Computed values

* TiNb2WCo2 (I4mm): SevenNet-0 (machine-learned potential) (remark: doubtful: the cell and its end members may not have kept one structure) ΔE_mix vs. P4/mmm Ti3WCo2 and P4/mmm Nb3WCo2 3.356 meV per atom